Simulation summary

Crystal  Space group  Theory  net magnetic moment μ [μB per atom]
Ru2O5  C222_1, no. 20  r2SCAN+rVV10  0.00